Computed values

Crystal  Case  Functional  Remark  Result
the reaction CuCl* + Al* → AlCl* + Cu* on Al/Cu-terminated η2-CuAl(001) (axes b < c < a)  -  r2SCAN+rVV10//rev-vdW-DF2  this method puts whole depositions too far uphill  ΔE_r (each adsorbed species calculated separately) 0.48 eV
PF2O* → PF2* + O* on Rh(100)  -  optB88-vdW//rev-vdW-DF2  not checked against measurements  ΔE_r (each adsorbed species calculated separately) 0.42 eV
reaction Ru(acac)3* → Ru(CH3C(O)CHC(CH2)O)(acac)2* + H* on Al/Ru-terminated RuAl(110)  acac: acetylacetonate  RPBE//rev-vdW-DF2  this method puts whole depositions too far uphill  ΔE_r (each adsorbed species calculated separately) -0.20 eV
H transfer to the surface (SiH3CH3* → SiH2CH3* + H*) on the Si-terminated (112) slab of tetragonal MoSi2 with a preadsorbed F layer of 16.9 atoms nm⁻²  lateral cell area: 1.24 nm²  rev-vdW-DF2  not checked against measurements; the surface itself rearranges; the layer rearranges into a higher form than its reference, and a lower one may exist; an adsorbed state may be short-lived; the layer has a lower arrangement that the search missed; may include a further rebuilding of the surface  ΔE_r (each adsorbed species calculated separately) 0.58 eV
SiH2Br2* scission to SiHBr2* + H* on Si-terminated ZrSi2 (021) (axis convention c < a < b)  -  RPBE//rev-vdW-DF2  not checked against measurements  ΔE_r (each adsorbed species calculated separately) -1.07 eV
a-CaMgSi2O6  reaction Ca-O + H2 → Ca-H + H-O of one molecule with one Ca-O bond, one representative bond (d = 2.36 Å), attacked Ca with 6 O neighbours, leaving O with 1 Si, 1 Mg and 1 Ca neighbours at 104° and 129° to the bond  r2SCAN on r2SCAN+rVV10 geometries  the same calculation in r2SCAN+rVV10 missed its lab check on reaction energies; a learned potential made the glass; other bonds change too; the search is unsure in glasses with a metal; the attacked bond doesn't fully break  E(product) − E(empty glass) − E(free molecule) 2.41 eV
InF3 surface with (01-12) orientation  ligand transfer F* + SiCl4 → Cl* + SiFCl3, which hands Cl to a top In atom (originally bonded to 6 F; already with 2 Cl in place of as many F), A = 1.17 nm² per surface cell  HSE06-D3(BJ)//r2SCAN+rVV10  not checked against measurements; other bonds change too  ΔE_rxn (separated reactants → separated products) -0.18 eV; ΔE from separated reactants to adsorbed products, prior to desorption -1.00 eV; reaction energy of the product desorption step 0.81 eV
CH3CH2CH2CH2* → CH3CH2CH2CH* + H*, Al/Cu-terminated θ-CuAl2(101)  -  RPBE//rev-vdW-DF2  not checked against measurements  ΔE_r (each adsorbed species calculated separately) 0.67 eV
Si(110), with one F on each top Si atom  etch step H(g) → H (on the site's own Si), with the surface's Si-Si parted (the first reaction of H• near the Si-Si back bond of (*Si)(*SiF)SiF2; once the site has reacted with 1 F2), 1.25 nm² cell  r2SCAN+rVV10  not checked against measurements  product energy relative to the separated reactants -1.31 eV
reaction CO2* → CO* + O* on Ru/Si-terminated CsCl-type RuSi(110) precovered with 6.2 CO per nm²  lateral cell area: 0.97 nm²  r2SCAN+rVV10//rev-vdW-DF2  not checked against measurements  ΔE_r (each adsorbed species calculated separately) -1.01 eV
the reaction Ni(C2H5)Cl* + H* → NiCl* + C2H6* on Al-terminated Ni2Al3(10-11)  -  optB88-vdW//rev-vdW-DF2  this method puts whole depositions too far uphill  ΔE_r (each adsorbed species calculated separately) 0.10 eV
CH3CH2CHC* → CH3CHCHC* + H* on Pt(111)  -  optB88-vdW//rev-vdW-DF2  not checked against measurements  ΔE_r (each adsorbed species calculated separately) 0.18 eV
elementary step SiH4(ad) → SiH3(ad) + H(ad) on acac-modified Ir(111) (ligand density 1.9 nm⁻²)  1.61 nm² cell, acac: acetylacetonate  optB88-vdW//rev-vdW-DF2  not checked against measurements; an adsorbed state may be short-lived; it may split as it lands; a bond is so stretched that an adsorbate may be little more than its pieces  ΔE_r (each adsorbed species calculated separately) -2.05 eV
the reaction Hf(NH2)Br2* → HfBr2* + NH2* on Hf/N-terminated HfN(100)  -  rev-vdW-DF2  this method puts whole depositions too far uphill  ΔE_r (each adsorbed species calculated separately) 0.52 eV
unpassivated Ti(0001) surface  reaction WCl5 → WCl4* + Cl* (dissociative adsorption), lateral cell area of 1.19 nm²  r2SCAN+rVV10  not checked against measurements; r2SCAN+rVV10's magnetism here may be an artefact  reaction energy from separated reactants to product -8.40 eV; best-site reaction energy, separated reactants to product (best of the sites found) -9.74 eV
reaction Ni(CH3CH(CH2)CH3)Cl* + H* → NiCl* + CH3CH(CH3)CH3* on Al-terminated NiAl(100)  -  RPBE//rev-vdW-DF2  this method puts whole depositions too far uphill  ΔE_r (each adsorbed species calculated separately) -0.09 eV